Simulation summary

Compound & System & Method & Result \\
\hline
gaseous SnClBr3 & name: tribromochlorotin & ωB97M-V//ωB97X-D3(BJ) & Br(4p) character of the attached electron's orbital at the anion's equilibrium geometry 50 %; Sn(5s) character of the attached electron's orbital at the anion's equilibrium geometry 33 %; Sn(5p) character of the attached electron's orbital at the anion's equilibrium geometry 8 %; Cl(3p) character of the attached electron's orbital at the anion's equilibrium geometry 6 %; RMS orbital radius of the additional electron in the relaxed negative ion 2.6 angstrom \\
gaseous GeClBr2 & name: dibromochlorogermyl radical & ωB97M-V//ωB97X-D3(BJ) & Br(4p) character of the attached electron's orbital at the anion's equilibrium geometry 41 %; Ge(4s) character of the attached electron's orbital at the anion's equilibrium geometry 24 %; Ge(4p) character of the attached electron's orbital at the anion's equilibrium geometry 20 %; Cl(3p) character of the attached electron's orbital at the anion's equilibrium geometry 13 %; RMS orbital radius of the additional electron in the relaxed negative ion 2.3 angstrom \\
gaseous GaBr3(PMe3) & name: tribromo(trimethylphosphine)gallium & ωB97M-V//ωB97X-D3(BJ) & Br(4p) character of the attached electron's orbital at the anion's equilibrium geometry 41 %; Ga(4s) character of the attached electron's orbital at the anion's equilibrium geometry 39 %; Ga(4p) character of the attached electron's orbital at the anion's equilibrium geometry 13 %; RMS orbital radius of the additional electron in the relaxed negative ion 2.5 angstrom \\
gaseous SiBr3 & name: tribromosilyl radical & ωB97M-V//ωB97X-D3(BJ) & Br(4p) character of the attached electron's orbital at the anion's equilibrium geometry 44 %; Si(3s) character of the attached electron's orbital at the anion's equilibrium geometry 28 %; Si(3p) character of the attached electron's orbital at the anion's equilibrium geometry 26 %; RMS orbital radius of the additional electron in the relaxed negative ion 2.2 angstrom \\